{"formula": "N6 Zr5(131) surface", "sg": "C2/m, No. 12", "xc": "DFT (r2SCAN)", "surface energy σ [J/m^2]": 1.30}
{"formula": "Na1 O4 V2", "sg": "Pmmn, No. 59", "xc": "r²SCAN+U", "E_f(V_O) at the surface [eV]": 4.78}